{"compound": "Bi3SbSeTe5", "space_group": "Cm", "system": "+1% equibiaxial strain in (100)", "method": "GFN1-xTB (tight binding)", "energy relative to the unstrained cell [meV/atom]": 1.087, "mean in-plane stress, positive in tension [GPa]": 0.578}
{"compound": "MnFe2Pd9", "space_group": "P4/mmm", "method": "AM05", "calculated band gap [eV]": 0.00}
{"compound": "Hg2BiBr (mercury bismuth bromide)", "space_group": "R-3m", "system": "2 GPa", "method": "PET-MAD-S 1.6 (machine-learned potential)", "volume [Å³/atom]": 28.8}
{"compound": "Li2BiNbO6 (lithium bismuth niobium oxide)", "space_group": "R-3", "method": "PBEsol", "remark": "doubtful: it includes the strain energy of another functional's geometry", "formation energy [eV/atom]": -1.93}
{"compound": "CsF6KSi", "space_group": "F-43m", "system": "+1.5% uniaxial deformation along [110]", "method": "PBEsol", "volume [Å³/atom]": 17.4}
{"compound": "La3LuO6 (lanthanum lutetium oxide)", "space_group": "Cm", "method": "LDA", "formation energy [eV/atom]": -3.79}
{"compound": "intermetallic AgAu2Sn", "space_group": "F-43m", "method": "PET-OMAD-S (machine-learned potential)", "volume [Å³/atom]": 18.5}
{"compound": "Ir2Au2Ga3Sn3", "space_group": "Pm", "method": "PET-MAD-S 1.6 (machine-learned potential)", "shear modulus (Hill average) [GPa]": 28.67, "Young's modulus (Hill average) [GPa]": 78.32}
{"compound": "intermetallic Hf3Ta2Ga3", "space_group": "P63/mcm", "method": "LDA", "formation energy [eV/atom]": -0.48}
{"compound": "intermetallic TiTaRu2", "space_group": "Fm-3m", "method": "PBE", "remark": "doubtful", "density of states within about 0.2 eV of the Fermi level [states/eV per atom]": 0.855}
{"compound": "intermetallic La3Au4", "space_group": "R-3", "method": "SevenNet-0 (machine-learned potential)", "formation energy [eV/atom]": -0.87}
{"compound": "intermetallic Er4EuZn15", "space_group": "R-3m", "method": "PBE+U", "lattice constant a [Å]": 6.127, "lattice constant c [Å]": 35.74}